Task: estimate the PBEsol result for the Ag_Zn defect in ZnO (P3m1) (1 in 18).
Answer: total spin moment ms of the cell 0.974 μB and maximum local spin moment 0.253 μB

Task: estimate the mBEEF result for the Au_Mn defect in Sc2MnS4 (C2/m) (1 in 4).
Answer: total spin moment ms of the cell 4.008 μB and maximum local spin moment 4.439 μB

Q: What does PBEsol give for Pb substituting for Ga in Na3GaF6 (R-3) (1 in 4)?
A: The total spin moment ms of the cell is 1 μB and the maximum local spin moment is 0.221 μB.

Q: What does TM give for the Mn_Cd defect in CdCN2 (R-3m) (25% Mn)?
A: The total spin moment ms of the cell is 1 μB and the maximum local spin moment is 0.918 μB.

Q: What does LDA+U give for Cu2As2ClF9 (P1) (close pair) (remark: not the ground state)?
A: The total spin moment ms of the cell is 4 μB and the maximum local spin moment is 0.774 μB.

Q: What does r2SCAN give for the Ir_Ru defect in FeSi-type RuSi (P2_13) (6.25% Ir)?
A: The total spin moment ms of the cell is 0.996 μB and the maximum local spin moment is 0.130 μB.

Q: What does BEEF-vdW give for the Ga_Sn defect (site 1 of 2) in Sn2PtS3Se3 (P3m1) (12.5% Ga) (remark: doubtful: it relaxed to a cell whose proportions differ from the given one's by over 8%)?
A: The total spin moment ms of the cell is 0.851 μB and the maximum local spin moment is 0.162 μB.

Task: estimate the r2SCAN result for the V_Ag^{×} defect in Fe2Pt9Ag (P4/mmm) (48-atom cell) (remark: doubtful).
Answer: total spin moment ms of the cell 37.71 μB

Q: What does r²SCAN+rVV10 give for the Ru_In defect in beta-InSe (1 in 16)?
A: The total spin moment ms of the cell is 1 μB and the maximum local spin moment is 0.668 μB.

Q: What does PBEsol give for a vanadium atom occupying a nickel lattice site in 2H-BaNiO3 (P6_3/mmc) (1 in 6)?
A: The total spin moment ms of the cell is 1 μB and the maximum local spin moment is 0.252 μB.

Q: What does r²SCAN+D3(BJ)-ATM give for the Sr_Rb defect in RbNaMg2P2 (P4mm) (1 in 8) (remark: doubtful)?
A: The total spin moment ms of the cell is 0.498 μB and the maximum local spin moment is 0.024 μB.

Task: estimate the r2SCAN result for the P_S defect in Cd2OS (I-42d) (12.5% P).
Answer: total spin moment ms of the cell 1 μB and maximum local spin moment 0.280 μB